Simulation summary

compound & symmetry & case & method & remark & bulk modulus B0 [GPa] & experiment \\
\hline
cotunnite-type barium dihydride & - & - & PBEsol & - & 32 & - \\
ScTaO4 (scandium orthotantalate) & I-4m2 & - & LDA & - & 188 & - \\
Co4Cu & Cm & - & MEAM (force field) & - & 194 & - \\
ordered Ge0.25Si0.75C & P3m1 & in the PbSi3C4 lattice & GFN1-xTB (tight binding) & - & 131 & - \\
NaMgSb & P4/nmm & - & AM05 & - & 28 & - \\
HgZn5STe5 & P3m1 & - & r²SCAN & - & 50 & - \\
CoPtNi6 & P4/mmm & - & PET-OMat-S (machine-learned potential) & - & 203 & - \\
TiSiO4 (titanium orthosilicate) & Cmmm & - & PBE & - & 234 & - \\
ordered GaP0.25Sb0.75 & Pmm2 & - & PBEsol & - & 57 & - \\
Sc3Al2GaN6 & R3 & - & PBE & - & 153 & - \\
TaWO4 & I4_1md & - & PET-OMat-S (machine-learned potential) & doubtful: it relaxed to a cell whose proportions differ from the given one's by over 8% & 201 & - \\
ordered HgS0.5Se0.5 & P3m1 & - & LDA & - & 60 & - \\
CdI2-type hafnium(IV) sulfide & - & - & PET-MAD-S 1.6+D3(BJ) (machine-learned potential) & - & 37 & bulk modulus 31.9 GPa \\
CSi7 & P-4m2 & - & PBEsol & - & 106 & - \\
L12 ScPd3 & Pm-3m & - & PET-OMat-S (machine-learned potential) & - & 141 & - \\
Ag2CuSn & Pmm2 & - & PET-OMAD-S (machine-learned potential) & - & 102 & - \\